{"compound": "AgGaP2S6", "space_group": "C2", "method": "r2SCAN+rVV10 and r2SCAN", "elastic constant (C11) [GPa]": 115, "elastic constant (C12) [GPa]": 43.8, "elastic constant (C13) [GPa]": 5.8, "elastic constant (C22) [GPa]": 117, "elastic constant (C23) [GPa]": 6.5, "elastic constant (C33) [GPa]": 35.7}
{"compound": "Sr2RhSbO6", "space_group": "P2_1/c", "method": "r²SCAN", "highest polar longitudinal frequency [cm-1]": 698}
{"compound": "Rb2SnAs2", "space_group": "Ibam", "system": "electron transport", "method": "r2SCAN with spin–orbit coupling", "Seebeck coefficient at 300 K (doping 1e+18 per cm³) [μV/K]": -401, "Seebeck coefficient at 300 K (doping 1e+19 per cm³) [μV/K]": -253, "Seebeck coefficient at 300 K (doping 1e+20 per cm³) [μV/K]": -194, "Seebeck coefficient at 300 K (doping 1e+21 per cm³) [μV/K]": -92}
{"compound": "ordered CdTe0.2Se0.8", "space_group": "P3m1", "method": "r2SCAN+rVV10 and r2SCAN", "remark": "signs depend on the cell's orientation", "piezoelectric stress coefficient (e15) [C/m²]": 0.13, "piezoelectric stress coefficient (e22) [C/m²]": -0.02, "piezoelectric stress coefficient (e31) [C/m²]": 0.15, "piezoelectric stress coefficient (e33) [C/m²]": -0.31}